compound	space group	case	functional	remark	e²qQ/h for ¹¹B [MHz]
cubic BN	F-43m	defect pair of silicon substituting for boron and oxygen substituting for nitrogen, charge +1, spin 1/2, about Cs symmetry, nucleus: B with 4 N at 1.55 to 1.57 Å, 2.39 Å from the atom with the most spin, mean of 2 alike	PBEsol on HSE06 geometries	this charge is never the stable one; the sign means little, as η is near 1	-0.23